{"formula": "SnSi5", "sg": "P3m1, #156", "case": "biaxial ε∥ = +1.5%, (0001) plane", "xc": "HSE06", "volume [Å3/atom]": 23}
{"formula": "L12 TiPd3", "sg": "Pm-3m, #221", "xc": "SCAN", "calculated electronic band gap [eV]": 0.0}
{"formula": "BaAl2Sn3", "sg": "P6/mmm", "case": "on the lattice of BaGa2Sn3", "xc": "PBEsol", "remark": "doubtful", "mean density of states in a window of roughly ±0.2 eV centred on EF [states/eV per atom]": 0.488}
{"formula": "AgCu5", "sg": "P4/mmm, #123", "xc": "HSE06", "volume [Å3/atom]": 13}
{"formula": "ZnCd3Te3Se", "sg": "R3m, #160", "xc": "PBEsol", "conduction-band effective mass [m0]": 0.06}
{"formula": "Al3P2As", "sg": "P-4m2", "case": "at 1 GPa", "xc": "GFN1-xTB (tight binding)", "volume [Å3/atom]": 21}
{"formula": "Cs4RbCuO2Te", "sg": "P4/mmm, #123", "case": "+3.38% [110]/[001] shear strain", "xc": "HISS", "calculated electronic band gap [eV]": 2.5}
{"formula": "Ba9Te2Se", "sg": "C2/m", "xc": "PBEsol", "formation energy [eV atom⁻¹]": -0.8}
{"formula": "Bi8PdRh3", "sg": "C2/m, #12", "xc": "PBEsol", "Debye temperature (elastic) [K]": 168.7}
{"formula": "potassium hexafluorophosphate (KPF6)", "sg": "Fm-3m, #225", "xc": "vdW-DF3-opt1", "calculated electronic band gap [eV]": 7.1}
{"formula": "Ba2LiO2Br", "sg": "R-3m, #166", "case": "fixed Sr2LiO2Br cell", "xc": "r2SCAN+D4", "frequency of the lowest Γ-point optical mode (negative values denote imaginary frequencies) [cm-1]": 44.31, "direction-averaged optical dielectric constant": 3.423, "long-wavelength refractive index n∞ averaged over polarisation directions": 1.850, "birefringence n∥ − n⊥ relative to the optic axis": -0.146}
{"formula": "Ga4GeO4", "sg": "I-4", "xc": "SevenNet-l3i5 (machine-learned potential)", "second-order elastic constant C44 [GPa]": 29.97, "ν_VRH": 0.353, "longitudinal acoustic velocity (polycrystalline average) [km s⁻¹]": 4.537, "isotropic aggregate VS [km s⁻¹]": 2.165, "Debye temperature (elastic) [K]": 283.9}
{"formula": "alpha-Al4SiC4", "case": "under uniaxial strain of +0.75% in the [11-20] direction", "xc": "LDA", "strain energy [meV/atom]": 0.639, "uniaxial stress (tension positive) [GPa]": 2.510}
{"formula": "NaAlSe2", "sg": "C2, #5", "case": "under uniaxial strain of +2.4% in the [010] direction", "xc": "r²SCAN", "lattice constant a [angstrom]": 5.994, "b-axis lattice constant [angstrom]": 14.51, "lattice parameter c [angstrom]": 6.907, "mass density [g/cc]": 2.299, "avg. NN distance rNN [angstrom]": 2.537, "minimum distance from Al to its nearest neighbors [angstrom]": 2.392}
{"formula": "Pb2Hg2Se3Te", "sg": "P3m1, #156", "xc": "N12-SX", "calculated electronic band gap [eV]": 0.6}
{"formula": "Sb4S3SeTe2", "sg": "R3m", "xc": "r2SCAN+D3(BJ)", "calculated electronic band gap [eV]": 0.2}
{"formula": "Ga2Al2P3Sb", "sg": "R3m", "xc": "r²SCAN", "remark": "without LO-TO splitting", "highest phonon wavenumber at q = 0 (without LO–TO splitting) [cm-1]": 455}
{"formula": "Zr6RuAlC4", "sg": "P-6m2, #187", "xc": "PET-MAD-S 1.6 (machine-learned potential)", "remark": "without LO-TO splitting", "highest phonon wavenumber at q = 0 (without LO–TO splitting) [cm-1]": 611}
{"formula": "Sc2HfInC", "sg": "P4/mmm, #123", "case": "under uniaxial strain of +0.5% in the [110] direction", "xc": "r²SCAN", "frequency of the lowest Γ-point optical mode (negative values denote imaginary frequencies) [cm-1]": 121.7}
{"formula": "Mg3Zn2O5", "sg": "R-3m", "case": "+0.8% biaxial strain in the (0001) plane", "xc": "r²SCAN", "lattice constant a [angstrom]": 3.018, "lattice parameter c [angstrom]": 36.38, "mass density [g/cc]": 4.926, "avg. NN distance rNN [angstrom]": 2.113, "minimum distance from O to its nearest neighbors [angstrom]": 2.102, "maximum first-shell bond length around oxygen [angstrom]": 2.146}
{"formula": "Sc2O2Te", "sg": "P-3m1, #164", "xc": "PBEsol", "second-order elastic constant C33 [GPa]": 207.2, "second-order elastic constant C44 [GPa]": 73.62, "ν_VRH": 0.279, "longitudinal acoustic velocity (polycrystalline average) [km s⁻¹]": 6.178, "isotropic aggregate VS [km s⁻¹]": 3.419, "Debye temperature (elastic) [K]": 454.6}
{"formula": "ordered Ca0.25Sr0.75S", "sg": "P4/mmm, #123", "xc": "RS-DDH", "calculated minimum vertical band gap [eV]": 3.859}
{"formula": "magnesium cyanamide (MgCN2)", "sg": "R-3m, #166", "case": "biaxial ε∥ = +1%, (11-20) plane", "xc": "r²SCAN", "calculated minimum vertical band gap [eV]": 5.208}
{"formula": "Ca2Zn3Se4Te", "sg": "R3m", "xc": "r²SCAN", "formation energy [eV atom⁻¹]": -1.1}